Simulation summary

periclase (magnesium oxide), fluorine–vacancy defect pair (FO–VMg), charge +1, spin 1, about Cs symmetry, nucleus: Mg with 6 O at 2.00 to 2.24 Å, 4.8 Å from the atom with the most spin
functional: HSE06
remark: HSE06, which gave the structure, may spread the hole too far; the isotropic part lacks core polarization
²⁵Mg isotropic hyperfine coupling constant: 2.86 MHz
b(²⁵Mg) = (A∥ − a)/2: -0.38 MHz